DFT-r2SCAN run on V2WMn3 in P4/mmm finished: density of states at the Fermi level = 0.69 per eV per atom
r2SCAN+rVV10 run on Ba3InCmS6 in #167 finished: energy separation to the next valence band of the same spin = 0.02 eV
r2SCAN+rVV10 run on Rb2Cr2US6 in #12 finished: effective mass of electrons along the crystallographic a axis = 0.81 m₀, effective mass of electrons along the crystallographic b axis = 0.83 m₀, effective mass of electrons along the ab-plane normal = 5.2 m₀
DFT-r2SCAN run on Rh2AuBi2 in #127 finished: Rh–Bi nearest-neighbor distance = 2.77 Å, Rh–Au nearest-neighbor distance = 2.85 Å
DFT-r2SCAN run on YbAuSb in #186 finished: reflectance at 450 nm = 54 %, reflectance at 550 nm = 47 %, reflectance at 633 nm = 43 %, reflectance at 650 nm = 43 %
DFT-r2SCAN run on InGa3Sn in #2, tin-119 Mössbauer spectra finished: isomeric shift of Sn referred to CaSnO3 or SnO2 = 2.55 mm/s, tin quadrupole splitting Δ = 0.70 mm/s, electric field gradient Vzz at Sn = -8.24 ×10²¹ V/m², Sn-site field-gradient asymmetry parameter = 0.33
DFT-r2SCAN run on CaPdGa11 in #12 finished: unscreened Drude plasma energy = 5.91 eV, lowest unscreened intraband plasma energy over electric-field directions = 5.33 eV, ħω of the lowest plasmon = 13.49 eV, negative of the ratio of the real to the imaginary part of the permittivity at 633 nm = 0.89, absorptance averaged over the solar spectrum in the opaque limit = 20 %, T_vis of a 10 nm film = 11 %
r2SCAN+rVV10 run on Fr4ICl3 in #65 finished: energy above the ground-state hull = 68 meV atom⁻¹, density = 4.87 g/cm3, formation enthalpy with spin-orbit coupling = -2.066 eV per atom
r2SCAN+U run on Ag5Mn2F12 in #12 finished: density = 5.29 g/cm3
DFT-r2SCAN run on LiGdSe2 in #141 finished: energy above the ground-state hull = 11 meV atom⁻¹, atomization energy per atom = 4.57 eV per atom, density = 5.58 g/cm3
r2SCAN+rVV10 run on SrIr in R-3m finished: mean Sr Bader volume = 36.3 Å3, mean Ir Bader volume = 29.4 Å3
r2SCAN+rVV10 run on CsTe4 in #14 finished: atomic volume = 40.5 Å3/atom
DFT-r2SCAN run on CaCr2B6 in #71 finished: formation energy from the elements = -0.44 eV per atom
DFT-r2SCAN run on Ti4InGaN2 in #187 finished: number of 4s electrons per gallium atom in filled states = 1.2, mean energy of the filled gallium 4s states measured from the Fermi level = -6.37 eV, number of 4p electrons per gallium atom in filled states = 2.3, mean energy of the filled gallium 4p states measured from the Fermi level = -2.96 eV, number of 2p electrons per nitrogen atom in filled states = 4.1, mean energy of the filled nitrogen 2p states measured from the Fermi level = -5.65 eV
DFT-r2SCAN run on SrMg3Ag2 in C2/m finished: average Bader charge of Sr = 1.38 e, average Bader charge of Mg = 1.20 e, average Bader charge of Ag = -2.49 e
r2SCAN+rVV10 shifted to the HSE06 gap run on AgC4NH3I in P-1 finished: real part of the refractive index at 589 nm with the electric field 27° off the b axis = 1.97, refractive index (589 nm, 33° from c) = 2.08, real part of the refractive index at 589 nm with the electric field 49° off the a axis = 2.28
DFT-r2SCAN run on YCu4Al in #65 finished: unscreened Drude plasma energy = 6.04 eV, lowest unscreened intraband plasma energy over electric-field directions = 5.32 eV, ħω of the lowest plasmon = 13.35 eV, negative of the ratio of the real to the imaginary part of the permittivity at 633 nm = 1.5, absorptance averaged over the solar spectrum in the opaque limit = 29 %, T_vis of a 10 nm film = 47 %
DFT-r2SCAN run on HfCu2Zn in Fm-3m finished: imaginary part of the interband dielectric function at 0.5 eV = 15, imaginary part of the interband dielectric function at 0.75 eV = 29, imaginary part of the interband dielectric function at 1 eV = 32, imaginary part of the interband dielectric function at 1.25 eV = 26, imaginary part of the interband dielectric function at 1.5 eV = 22, imaginary part of the interband dielectric function at 2 eV = 14
DFT-r2SCAN run on Zr2Rh5Ir in #55 finished: hyperbolic window width = 0.00 eV, ⟨ε2^inter⟩ (800–2500 nm) = 43
DFT-r2SCAN run on TaCu2Au3 in #123 finished: Cu quadrupolar coupling constant CQ (absolute value) = 2.51 MHz, frequency of the uppermost Cu NQR line = 1.25 MHz
r2SCAN+rVV10 shifted to the HSE06 gap run on La6TcBr10 in #2 finished: theoretical absorption onset energy minus bandgap = 0.04 eV, direct absorption edge (α = 10 μm⁻¹) = 1.69 eV, absorption coefficient at 589 nm from direct transitions = 13 per μm, ideal PCE at 0.5 μm absorber thickness (direct transitions only) = 25.1 %
DFT-r2SCAN run on La3Zn4Si4 in #71 finished: atomic volume = 20.5 Å3/atom
r2SCAN+U run on Bi2CuO4 in I4/mmm finished: energy above the ground-state hull = 121 meV atom⁻¹, density = 9.43 g/cm3, formation enthalpy with spin-orbit coupling = -0.977 eV per atom [experimental value: Bi2CuO4 (P4/ncc): density = 8.56 g/cm³]
DFT-r2SCAN run on Y6Rh2Al in #71 finished: CIE 1976 lightness = 79, a* coordinate in CIELAB color space = -4, b* value = 3, C* (CIELAB color) = 5
DFT-r2SCAN run on YRh4Ga3 in #166 (remark: metallic, and in good metals electrons carry most of the heat) finished: K/G = 2.85, longitudinal sound velocity vL = 4.86 km s⁻¹, shear wave velocity = 2.38 km s⁻¹, mean sound speed = 2.67 km s⁻¹, Debye temperature = 322 K, glass limit of κ_lat = 0.88 W/(m K)
DFT-r2SCAN run on La2MgCu3 in #164 (remark: elastically unstable) finished: stiffness matrix element C11 = 57.9 GPa, stiffness matrix element C12 = 73.2 GPa, stiffness matrix element C13 = 37.6 GPa, stiffness matrix element C33 = 80.8 GPa, stiffness matrix element C44 = 18.4 GPa, stiffness matrix element C14 = -9.8 GPa
DFT-r2SCAN run on Gd3AgSnS7 in #173 finished: Gd spin moment magnitude (with SOC) = 6.95 μB, total spin moment M_spin with spin–orbit coupling (SOC) = 6.97 μB per formula unit
DFT-r2SCAN run on Mo5N6 in #193 finished: ⟨ε2^inter⟩ (800–2500 nm) = 19
DFT-HSE06 run on Pu3IBr7 in #8 finished: theoretical electronic band gap = 0.00 eV
DFT-r2SCAN run on Ag4TeSe2 in P1 finished: Ag–Se nearest-neighbor distance = 2.51 Å, Te–Se nearest-neighbor distance = 2.68 Å, Ag–Te nearest-neighbor distance = 2.72 Å
DFT-r2SCAN run on TaMn2Al5 in I4/mmm (remark: metallic, and in good metals electrons carry most of the heat) finished: K/G = 1.15, longitudinal sound velocity vL = 6.27 km s⁻¹, shear wave velocity = 3.98 km s⁻¹, mean sound speed = 4.38 km s⁻¹, Debye temperature = 534 K, glass limit of κ_lat = 1.3 W/(m K)
r2SCAN+rVV10 run on K3TmBi2S6 in #12 finished: m*h,b = 0.63 m₀, mh* along a = 0.67 m₀